DFT results

Task: estimate the isotropic Eliashberg theory in r2SCAN result for Pt5Ge (space group C2/m, no. 12).
Answer: Tc (isotropic Migdal–Eliashberg) 0.0 K

Task: estimate the r2SCAN+U result for BaGa2O(PO4)2 (space group C2, no. 5).
Answer: V/N 13.2 Å³/atom

Q: What does an optimally tuned hybrid (PBE-based) give for delafossite silver aluminate (space group R-3m, no. 166)?
A: The tuned amount of Fock exchange in the short range is 31.0 % and the Wannier spread Ω of the orbital used for tuning is 0.88 Å².

Task: estimate the r2SCANh result for ordered Cd0.5Zn0.5Te (space group I-42d, no. 122).
Answer: V/N 31.6 Å³/atom

Task: estimate the r²SCAN result for Mn6Fe7 (space group I4/mmm, no. 139).
Answer: V/N 12.9 Å³/atom

Q: What does an optimally tuned hybrid (PBE-based) give for Mg2ZnAs2 (space group P3m1, no. 156)?
A: The tuned amount of Fock exchange in the short range is 27.4 % and the Wannier spread Ω of the orbital used for tuning is 3.50 Å².

Q: What does r²SCAN give for LaMoO4 (space group C2/c, no. 15)?
A: The V/N is 13.8 Å³/atom.

Q: What does r2SCAN+rVV10 give for HoRh3Ge7 (10-14) (space group R-3c, no. 167)?
A: The E_surf is 1.58 J m⁻².

Task: estimate the r2SCAN+rVV10 result for Bi2Ge2S5 (201) (space group Pnma, no. 62) (remark: may be polar).
Answer: E_surf 0.36 J m⁻²

Q: What does r²SCAN give for In8S (space group I4/mmm, no. 139)?
A: The ratio of the two largest principal plasma energies (smaller/larger) is 0.86, the flat-surface solar absorptance is 20 %, the visible light transmittance of a film 200 nm thick is 0.00 %, the LSPR quality factor −ε′/ε″ (λ = 555 nm) is 1.24, the reflectance at 555 nm is 78 % and the variation of reflectance R with polarisation at 555 nm is 13 points.

Q: What does r2SCAN+rVV10 give for Ba2GeP2 (22-1) (space group P2_1/c, no. 14)?
A: The E_surf is 0.65 J m⁻².

Q: What does perturbation theory (r2SCAN) give for BaAg2GeS4 (space group P3_121, no. 152)?
A: The electronic contribution to the dielectric constant as entered in AMSET is 5.8.

Task: estimate the r2SCAN's bands fitted to HSE06's (with spin-orbit coupling) result for Sr3ZnON2 (space group P4/mmm, no. 123).
Answer: input bandgap (HSE06+SOC) 1.82 eV

Q: What does MPB, on r2SCAN with the gap of HSE06 give for ZrSiO4 (zirconium silicate) (space group I4_1/amd, no. 141)?
A: The minimum wavelength for anomalous GVD in a waveguide is 539 nm.

Task: estimate the HSE06 result for Zr2ON2 (space group C2/m, no. 12).
Answer: calculated E_gap 2.88 eV

Q: What does r2SCAN with the coupling to phonons give for Y3Cu6Sn5 (space group Immm, no. 71)?
A: The Sommerfeld constant γ from r2SCAN is 10.75 mJ/(mol K²).

Task: estimate the r2SCANh, of the electrons alone, at long wavelengths result for Ca3Bi2Te6 (space group R-3m, no. 166).
Answer: birefringence δ 0.603 and refractive index (RI) 3.132

Task: estimate the r²SCAN result for MnPd4 (231) (space group I4/m, no. 87).
Answer: E_surf 1.70 J m⁻²

Q: What does r2SCAN, with a core hole give for Sc6Fe2Cd (space group Immm, no. 71)?
A: The mean EB(Sc 2p3/2) with the core hole included is 398.21 eV and the range of Sc 2p3/2 core-level binding energies across sites is 0.22 eV.

Task: estimate the r²SCAN result for BaCu3As2 (space group C2/m, no. 12).
Answer: heat of formation -0.52 eV/atom

Task: estimate the r²SCAN result for Ca2Si3O8 (space group C2/m, no. 12).
Answer: net magnetic moment μ 0.00 Bohr magnetons per atom

Q: What does r2SCAN+rVV10 give for Cu2ZrTe3 (space group C2/m, no. 12)?
A: The heat of formation is -0.60 eV/atom.

Task: estimate the Boltzmann equation in the hybrid HSE06 result for Ba4HfO6 (space group R-3c, no. 167).
Answer: coherence (tunnelling) conductivity normalised to total κL at 300 K (HSE06 + BTE) 19.86 %, lattice thermal conductivity anisotropy κ_max/κ_min at 300 K (HSE06) 1.56, smallest principal value of the lattice thermal conductivity tensor at 300 K (HSE06) 1.67 W/(m K), mean fractional phonon linewidth ⟨Γ/ω⟩ at T = 300 K from HSE06 3.4 % and mean phonon thermal conductivity at 300 K from Boltzmann transport with the HSE06 hybrid functional 1.99 W/(m K)

Q: What does r2SCAN+U give for GaCrO3 (22-1) (space group C2/c, no. 15)?
A: The ionisation energy is 5.66 eV.

Q: What does HSE06 give for RaNb2O3(PO4)2 (space group R-3c, no. 167)?
A: The V/N is 14.5 Å³/atom.

Task: estimate the AMSET without the carriers' screening of phonons (r2SCAN's bands fitted to HSE06's, with spin-orbit coupling) result for Cu2InGaS4 (space group I-42m).
Answer: relative contribution of polar optical phonons to hole scattering in the pure crystal at 600 K 96 %, p-type power factor anisotropy at 600 K (AMSET, best-axis peak over worst-axis value at the same doping) 1.2, (S²σ)_max for hole doping along the highest-PF axis (AMSET, T = 600 K) 27.2 μW/(cm K²), AMSET electrical conductivity at 600 K for a hole concentration of 10¹⁹ cm⁻³ 21 S/cm and AMSET-calculated mobility at 600 K for a hole concentration of 10¹⁹ cm⁻³ 13 cm²/Vs

Task: estimate the r²SCAN result for CaBe2P2 (space group P-3m1).
Answer: heat of formation -0.86 eV/atom

Task: estimate the r²SCAN result for alumotantite (aluminum tantalate).
Answer: calculated E_gap 3.90 eV

Q: What does r2SCAN+rVV10 give for NbRuSb half-Heusler (111) (remark: may be polar)?
A: The E_surf is 2.24 J m⁻².

Q: What does r²SCAN give for PrPd2Ga (101) (space group Pnma, no. 62)?
A: The E_vac − EF is 2.88 eV.

Task: estimate the HSE06 result for Cs2ThTe3 (space group C2/m, no. 12).
Answer: V/N 46.1 Å³/atom

Q: What does r2SCAN, for the best-conducting or the mean polarisation give for ScRuGe (space group P-62m, no. 189) (remark: above a zero of ε1 at 0.63 eV that is too damped to count)?
A: The ħω_p of the lowest plasmon (most conductive polarisation or polarisation average) is 19.10 eV.